First-principles data

formula	space group	theory	fractional change in magnetic moment per fractional change in volume	bulk modulus B [GPa]
Al4FeSc2Ge2	I4/mmm, #139	r²SCAN	3.03	98.7